DFT results

compound, space group, theory, result
barium strontium arsenide (BaSr2As6), "Cmmm, #65", r²SCAN+rVV10, lightness (L*) 67; CIE 1976 a* coordinate 1; CIE b* 0.00; chroma in the CIE L*a*b* colour space 1
Cs2Ga2As2O, "C2/m, #12", r²SCAN+rVV10, computed smallest valence-to-conduction band separation at the same k-point 1.44 eV